A free-standing 2D crystal of monoclinic MoReS4 (molybdenum rhenium sulfide) (space group Cm, #8) (thickness of 2 layers) was studied in rVV10, where its energy of cleavage equals 0.50 J/m^2. Within GGA-PBEsol, the (110) surface of Mg2Si3O8 (space group C2/m) (9.4 Å film) is found to have an electron affinity of 3.04 eV. N substituting for O (next to 1 Nb) in ZrNbO4F (space group P2221) (1 in 16) was studied in r²SCAN+D3(BJ)-ATM, where its ΔE_sub equals 5.27 eV. tetragonal GeP (space group I4mm) was studied in mBEEF, where its density of states N(E) averaged over approximately EF ± 0.4 eV equals 0.237 states/eV per atom. A (010) slab of monoclinic AgAuS2 (silver gold sulfide) (space group C2/m, #12) (3.6 Å thick) was studied in r²SCAN+SOC, where its density of states N(E) averaged over approximately EF ± 0.2 eV equals 0.655 states/eV per atom. A Tl-on-Al substitution (Tl(Al)) in orthorhombic Ni4AlGe (nickel aluminum germanide) (space group Pmc21, #26) (1 of 4 replaced) was studied in WC, where its density of states N(E) averaged over approximately EF ± 0.4 eV equals 0.561 states/eV per atom. monoclinic Ag4Hg2SiGeS6Te2 (space group Pm, #6) was studied in GGA-PBEsol, where its V/N equals 23.8 Å³ per atom. Within r²SCAN, monoclinic intermetallic Sc3Zn4Al2 (001) (space group C2/m, #12) (7.3 Å thick) is found to have a surface energy of 1.32 J/m^2. Within LDA, a neutral Te-on-Se antisite (Te(Se)) in a sheet of ZrTiSe2Te2 (36-atom host supercell, chemical potentials taken from the elemental phases) (remark: doubtful: it includes the strain energy of another functional's geometry) is found to have an energy of formation of 0.58 eV. A neutral vacancy on the Te sublattice (V(Te)) (site 4 of 4) in a sheet of Ga6Te4SeS (cell size N_atoms = 60) was studied in LDA (remark: doubtful), where its ionization energy equals 5.48 eV. Within r²SCAN+SOC, a (100) slab of monoclinic Y2Sc2AlN5 (yttrium scandium aluminum nitride) (space group C2/m, #12) (14.1 Å thick) (remark: doubtful: the gap is so narrow that the bands may be crossed or inverted) is found to have a calculated energy gap of 0.02 eV. Within rMS-RPBEl, Sc2AsTe (space group C2/m) is found to have a calculated energy gap of 0.00 eV. A Gd-on-Ti substitution (Gd(Ti)) in tetragonal Ti2C (titanium carbide) (space group I41/amd, #141) (1 of 16 replaced) was studied in HSEsol, where its density of states N(E) averaged over approximately EF ± 0.4 eV equals 0.369 states/eV per atom, its spin polarization P close to the Fermi level equals -3.08 %, its total spin moment ms of the cell equals 7.843 Bohr magnetons and its maximum local spin moment equals 7.041 Bohr magnetons. full-Heusler ScPd2Pb (110) (7.0 Å thick) was studied in MACE-MPA-0 (machine-learned potential), where its surface energy equals 0.78 J/m^2. Within TM, Ga substituting for Be (next to 10 Be, 1 Ni and 3 Zn) in Be6NiZn (space group R-3m) (1 in 24) is found to have a density of states N(E) averaged over approximately EF ± 0.4 eV of 0.188 states/eV per atom. A neutral vacancy on the W sublattice (V(W)) in triclinic MnWO4 (manganese tungsten oxide) (space group P-1, #2) (36-atom host supercell, chemical potentials taken from the elemental phases) was studied in r²SCAN (remark: doubtful), where its energy of formation equals 6.48 eV.